Calculations on TiRuAl2 [Fm-3m] with HISS yield a near-Fermi-level density of states (DOS, window half-width ≈ 0.2 eV) of 0.595 states/eV per atom, a spin polarization near EF of 78.65 % and a largest local magnetic moment (spin contribution) of 0.456 μB.
With mBEEF, we obtain for cubic Rh3SmC [Pm-3m] (remark: doubtful: the cell isn't fully relaxed) a magnetization M of 1.03 μ_B/atom.
Calculations on monoclinic ordered MgMnS1.5Te0.5 [Pm] with HSEsol yield a calculated direct band gap of 2.100 eV, a reciprocal of the direction-averaged inverse hole effective mass of 0.485 m₀ and a largest local magnetic moment (spin contribution) of 4.374 μB.
Calculations on orthorhombic GaAu2Y2 [Cmmm] with DFT-r2SCAN yield a V/N of 22.2 Å³ per atom.
With DFT (LDA), we obtain for monoclinic AgBSe2 [Cc] (remark: doubtful: it includes the strain energy of another functional's geometry) a formation energy of 0.06 eV per atom.
With DFT (LDA), we obtain for CaAl2B2O7 [R32] (remark: doubtful: it includes the strain energy of another functional's geometry) a formation energy of -3.14 eV per atom.
Calculations on orthorhombic GaLi2 [Cmcm] (+2% [010] uniaxial strain, lateral dimensions fixed) with DFT-HSE06 yield a lowest zone-center optical phonon frequency (negative if imaginary) of 78.36 1/cm.
With DFT (LDA), we obtain for CsKLiInCl6 [P3m1] a me* of 0.59 m₀.
Calculations on tetragonal Ni4Cr [I4/m] (in the MoNi4 lattice) with DFT-r2SCAN yield a lowest zone-center optical phonon frequency (negative if imaginary) of 179.1 1/cm.
With DFT-r2SCAN, we obtain for Na2PbSnCl6 [R3] (-1% uniaxial strain along [0001]) a lowest zone-center optical phonon frequency (negative if imaginary) of 53.01 1/cm, a mean electronic dielectric constant ε∞ of 3.371, a direction-averaged n(0) of 1.836 and an optical birefringence (extraordinary minus ordinary) of -0.011.
With DD-r2SCANH, we obtain for orthorhombic ZnBeSeTe [Pmm2] (+0.5% [001] uniaxial strain) a calculated energy gap of 2.62 eV.
With DFT-PBEsol, we obtain for orthorhombic HfBa2O4 [Pbam] a V/N of 16.4 Å³ per atom.